DFT results

formula, system, functional, remark, surface-normal component of the infrared intensity per cell [km/mol]
clean 2×1-reconstructed Si(001) surface, "band of the rock of PH2 bonded to Si (one mode per cell) at the reacting site after the step PH3(g) → PH2* + H* (at the two atoms of one dimer (bare Si and bare Si)), cell area 2.4 nm²", r2SCAN+rVV10, "not checked against measurements; this method's intensities are noisy on Si and Ge, and weak ones by twofold or more; the product may have lower forms", 2.6